Computed values

Task: estimate the scalar-relativistic ωB97M-V result for an isolated pair of neutral H and S atoms (lowest electronic state found, head-on collision, by centre-of-mass energy) (remark: not checked against measurements).
Answer: turning-point distance for a collision energy of 1 eV 0.934 Å, turning-point distance for a collision energy of 3 eV 0.884 Å, turning-point distance for a collision energy of 10 eV 0.772 Å, turning-point distance for a collision energy of 30 eV 0.617 Å, turning-point distance for a collision energy of 100 eV 0.4105 Å and turning-point distance for a collision energy of 300 eV 0.2358 Å